Computed values

| Compound | Symmetry | Theory | Reflectance at 450 nm [%] | Reflectance at 550 nm [%] | Reflectance at 633 nm [%] | Reflectance at 650 nm [%] |
|---|---|---|---|---|---|---|
| TiCuAu | No. 107 | r²SCAN | 43 | 48 | 50 | 51 |
| SrIr | No. 194 | r²SCAN | 43 | 41 | 39 | 37 |
| Ba3Cu2 | P-3m1 | r²SCAN | 41 | 24 | 46 | 49 |
| LaMg<sub>11</sub>Ag | No. 12 | r²SCAN | 72 | 73 | 77 | 77 |
| GdAuIn | No. 189 | r²SCAN | 46 | 52 | 57 | 56 |
| LaAu<sub>2</sub>GeSi | No. 107 | r²SCAN | 53 | 54 | 51 | 51 |
| Ta2Cr3Ga | R-3m | r²SCAN | 58 | 60 | 60 | 60 |
| Ba<sub>3</sub>Cu<sub>4</sub>Al<sub>4</sub> | No. 217 | r²SCAN | 49 | 51 | 57 | 56 |
| Y<sub>2</sub>Ga<sub>7</sub> | No. 164 | r²SCAN | 62 | 65 | 66 | 66 |
| Ti<sub>2</sub>CrNiIr<sub>2</sub>Al<sub>2</sub> | No. 115 | r²SCAN | 46 | 50 | 51 | 50 |
| La<sub>3</sub>SnO<sub>6</sub> | No. 36 | r²SCAN | 13 | 10 | 12 | 14 |
| Ti3Pt3Al2 | P63/mcm | r²SCAN | 54 | 54 | 57 | 57 |